Simulation summary

At the r²SCAN+rVV10 level, the band of the bend of OH bonded to Si (mixed with the twist of CH2 bonded to C and N; the highest in wavenumber of 3 such; one mode per cell) at the reacting site after the step O-H* + SiMe3(NC4H8) → O-SiMe2(NC4H8)* + CH4 on amorphous SiO₂ with a surface OH density of 4.1 nm⁻² (1.5 nm² cell) (remark: such values missed their lab check in r2SCAN+rVV10; one small patch, and a learned potential made the glass; the product may have lower forms) shows a harmonic wavenumber of 1258 cm-1.